crystal	space group	system	functional	remark	electron mobility in the photodiode [cm²/Vs]	hole mobility in the photodiode [cm²/Vs]
Al4As2S3	No. 9	wavelength: 266, thickness: 1200, diameter: 40, bias: 3, gap: HSE06, bands: semilocal	AMSET (on r2SCAN's bands)	-	147.0	15.5
Hf3O3N2	No. 63	wavelength: 248, thickness: 2000, diameter: 50, bias: 3, gap: HSE06, bands: semilocal, shift: 0.26	AMSET (on r2SCAN's bands)	with an input set by hand	40.7	41.7
Bi2ThO4Cl2	No. 139	wavelength: 248, thickness: 2000, diameter: 80, bias: 5, gap: HSE06, bands: semilocal	AMSET (on r2SCAN's bands)	-	24.0	9.6
YCdSnSbO7	No. 74	wavelength: 248, thickness: 2000, diameter: 50, bias: 3, gap: G0W0, bands: semilocal	AMSET (on r2SCAN's bands)	-	86.1	2.7
zirconium tin oxide ZrSnO4	No. 109	wavelength: 193, thickness: 1200, diameter: 40, bias: 3, gap: HSE06, bands: semilocal	AMSET (on r2SCAN's bands)	-	114.2	11.5
Y2GaSbO7	Imma	wavelength: 248, thickness: 2000, diameter: 50, bias: 3, gap: HSE06, bands: semilocal, shift: -0.8	AMSET (on r2SCAN's bands)	with an input set by hand	62.0	7.8
zinc gallium aluminum oxide Zn4Ga5Al3O16	No. 166	wavelength: 213, thickness: 1000, diameter: 30, bias: 2, gap: G0W0, bands: semilocal	AMSET (on r2SCAN's bands)	-	276.8	20.0
orthorhombic LaGaO3	-	wavelength: 193, thickness: 2000, diameter: 80, bias: 5, gap: HSE06, bands: semilocal	AMSET (on r2SCAN's bands)	-	69.3	6.7
SnSiO4	No. 141	wavelength: 248, thickness: 2000, diameter: 80, bias: 5, gap: HSE06, bands: semilocal	AMSET (on r2SCAN's bands)	-	138.3	7.4
SrGe2O5	No. 2	wavelength: 193, thickness: 2000, diameter: 80, bias: 5, gap: HSE06, bands: semilocal	AMSET (on r2SCAN's bands)	-	92.1	2.4
GeSiS4	No. 82	wavelength: 248, thickness: 2000, diameter: 50, bias: 3, gap: HSE06, bands: semilocal	AMSET (on r2SCAN's bands)	-	22.6	12.4
MgInAlTe4	I-4	wavelength: 430, thickness: 400, diameter: 20, bias: 0.8, gap: HSE06, bands: semilocal	AMSET (on r2SCAN's bands)	-	75.4	42.0
indium gallium selenide InGaSe3	No. 9	wavelength: 470, thickness: 400, diameter: 20, bias: 0.8, gap: HSE06, bands: semilocal	AMSET (on r2SCAN's bands)	-	203.3	10.1
Sr2Bi2O7	Imma	wavelength: 430, thickness: 400, diameter: 20, bias: 0.8, gap: HSE06, bands: semilocal	AMSET (on r2SCAN's bands)	-	64.9	3.3
barium strontium oxide Ba4SrO5	No. 139	wavelength: 248, thickness: 2000, diameter: 80, bias: 5, gap: HSE06, bands: semilocal	AMSET (on r2SCAN's bands)	-	23.2	6.0
MoO3	P21	wavelength: 355, thickness: 2000, diameter: 50, bias: 3, gap: HSE06, bands: semilocal, shift: 0.29	AMSET (on r2SCAN's bands)	with an input set by hand	56.3	7.8